Calculated properties

When MgCd5S3Se3 (#156) (-1.5% biaxial strain in the (0001) plane) is calculated with PET-OMAD-S (machine-learned potential), the strain energy is 3.186 meV/atom and the mean in-plane stress σ∥ (positive = tensile) is -1.314 GPa.

When ordered AlP0.5As0.5 (#160) (+0.75% biaxial strain in the (11-20) plane) is calculated with DFT (PBE), the strain energy is 1.223 meV/atom and the mean in-plane stress σ∥ (positive = tensile) is 1.169 GPa.

We ran PET-MAD-S 1.6 (machine-learned potential) on In3GaO6 (R3) (+2.4% uniaxial strain along [0001]) and found that its strain energy is 4.075 meV/atom and its uniaxial stress σ (positive in tension) is 4.586 GPa.

When ZnLa4HgSe8 (zinc lanthanum mercury selenide) (#82) (-2% biaxial strain in the (001) plane) is calculated with PET-OMat-S (machine-learned potential), the strain energy is 4.743 meV/atom and the mean in-plane stress σ∥ (positive = tensile) is -1.196 GPa.

When rhombohedral LaAlO3 (+1% biaxial strain in the (0001) plane) is calculated with PET-MAD-S 1.6 (machine-learned potential), the strain energy is 2.778 meV/atom and the mean in-plane stress σ∥ (positive = tensile) is 4.080 GPa.

We ran DFT (PBE) on RbAuC2N2 (#148) (-0.8% biaxial strain in the (0001) plane) and found that its strain energy is 0.198 meV/atom and its mean in-plane stress σ∥ (positive = tensile) is -0.070 GPa.

We ran PBE+D3(BJ) on ordered GaTe0.5Se0.5 (#160) (-1% biaxial strain in the (0001) plane) and found that its strain energy is 1.760 meV/atom and its mean in-plane stress σ∥ (positive = tensile) is -0.964 GPa.

When Cd2Zn3S3Te2 (#160) (+0.5% biaxial strain in the (11-20) plane) is calculated with DFT (PBEsol), the strain energy is 0.210 meV/atom and the mean in-plane stress σ∥ (positive = tensile) is 0.414 GPa.